rhombohedral SnMgSTe in R3m, #160, (0001)-plane biaxial strain: -0.5% | r2SCAN+rVV10 | lattice strain Δd/d0 of the (0001) planes: 0.621 %
trigonal Cd2AsCl in P3m1, #156, (0001)-plane biaxial strain: +1% | DFT-PBE | lattice strain Δd/d0 of the (0001) planes: -0.957 %
LiCaGaAs2 in P3m1, -2.4% biaxial strain in the (0001) plane | DFT-PBEsol | lattice strain Δd/d0 of the (0001) planes: 1.363 %
trigonal Cd5ZnO6 in P-3m1, #164, (0001)-plane biaxial strain: +1.5% | DFT-PBEsol | lattice strain Δd/d0 of the (0001) planes: -1.576 %
rhombohedral ordered In0.4Ga0.6N in R3m, #160, (0001)-plane biaxial strain: +2% | DFT-PBEsol | lattice strain Δd/d0 of the (0001) planes: -1.012 %
trigonal ordered AlSe0.75S0.25 in P3m1, #156, (0001)-plane biaxial strain: -1% | PBE+D3(BJ) | lattice strain Δd/d0 of the (0001) planes: 0.540 %
AlBNP in P3m1, -2% biaxial strain in the (0001) plane | DFT-PBEsol | lattice strain Δd/d0 of the (0001) planes: 0.617 %
trigonal ordered W0.5Mo0.5SeTe in P3m1, #156, (0001)-plane biaxial strain: -0.5% | PBE+D3(BJ) | lattice strain Δd/d0 of the (0001) planes: 0.206 %
rhombohedral Au4Li in R-3m, #166, (0001)-plane biaxial strain: -1% | DFT-PBE | lattice strain Δd/d0 of the (0001) planes: 1.590 %
HfTiS4 in P-3m1, -2% biaxial strain in the (0001) plane | r2SCAN+D3(BJ) | lattice strain Δd/d0 of the (0001) planes: 0.819 %
hexagonal K5CuSe3 in P-62m, #189, (0001)-plane biaxial strain: +0.75% | DFT-PBEsol | lattice strain Δd/d0 of the (0001) planes: -0.039 %
2H-SnS2 in P-3m1, -1% biaxial strain in the (0001) plane | PBE+D3(BJ) | lattice strain Δd/d0 of the (0001) planes: 0.893 %
rhombohedral Li2SnMoO6 in R-3, #148, (0001)-plane biaxial strain: -3% | DFT (LDA) | lattice strain Δd/d0 of the (0001) planes: 2.639 %
graphite (carbon) in P6_3/mmc, #194, (0001)-plane biaxial strain: -1.6% | rev-vdW-DF2 | lattice strain Δd/d0 of the (0001) planes: -0.335 %
aluminum nitride (AlN), (0001)-plane biaxial strain: -1.6% | DFT (LDA) | lattice strain Δd/d0 of the (0001) planes: 0.959 %
TaCr5N6 in P-6m2, +1.5% biaxial strain in the (0001) plane | DFT-PBE | lattice strain Δd/d0 of the (0001) planes: -0.582 %
rhombohedral NaAgClBr in R3m, #160, (0001)-plane biaxial strain: +1.5% | DFT-PBEsol | lattice strain Δd/d0 of the (0001) planes: -1.935 %
hexagonal NaBaBi in P-62m, #189, (0001)-plane biaxial strain: +0.75% | DFT-PBEsol | lattice strain Δd/d0 of the (0001) planes: -0.476 %
LaYGeI2 in R3m, +3% biaxial strain in the (0001) plane | PBE+D3(BJ) | lattice strain Δd/d0 of the (0001) planes: -2.179 %
2H-copper gallium oxide in P6_3/mmc, #194, (0001)-plane biaxial strain: +3% | DFT-PBE | lattice strain Δd/d0 of the (0001) planes: -1.228 %
CaCu5-type LaCo5, (0001)-plane biaxial strain: -0.75% | DFT-PBE | lattice strain Δd/d0 of the (0001) planes: 0.744 %
4H-SiC in P63mc, +1.2% biaxial strain in the (0001) plane | DFT-PBE | lattice strain Δd/d0 of the (0001) planes: -0.220 %
hexagonal NaTlO in P6_3mc, #186, (0001)-plane biaxial strain: -0.5% | DFT-PBEsol | lattice strain Δd/d0 of the (0001) planes: 0.148 %
rhombohedral Fe3GaBi in R-3m, #166, (0001)-plane biaxial strain: +0.8% | DFT-PBE | lattice strain Δd/d0 of the (0001) planes: -0.457 %
rhombohedral Ni2AuAlSb2 in R3m, #160, (0001)-plane biaxial strain: -2.4% | DFT-PBEsol | lattice strain Δd/d0 of the (0001) planes: 3.103 %
trigonal TaSnSe4 in P-3m1, #164, (0001)-plane biaxial strain: +3% | PBE+D3(BJ) | lattice strain Δd/d0 of the (0001) planes: -1.956 %
rhombohedral ordered Cd0.6Hg0.4S0.6Se0.4 in R3m, #160, (0001)-plane biaxial strain: -0.5% | DFT-PBE | lattice strain Δd/d0 of the (0001) planes: 0.414 %
hexagonal Cu3S2Se in P-6m2, #187, (0001)-plane biaxial strain: -1.5% | DFT-PBEsol | lattice strain Δd/d0 of the (0001) planes: 0.754 %
Ba2Mn2Sb2O in P63/mmc, +2% biaxial strain in the (0001) plane | DFT-PBEsol | lattice strain Δd/d0 of the (0001) planes: -1.628 %
trigonal ordered ZnS0.5Se0.5 in P3m1, #156, (0001)-plane biaxial strain: -1% | DFT-PBE | lattice strain Δd/d0 of the (0001) planes: 0.570 %
InGaS3 in R3c, +1.5% biaxial strain in the (0001) plane | DFT-r2SCAN | lattice strain Δd/d0 of the (0001) planes: -1.043 %
delafossite CuInO2 in R-3m, +0.75% biaxial strain in the (0001) plane | DFT-PBE | lattice strain Δd/d0 of the (0001) planes: -0.458 %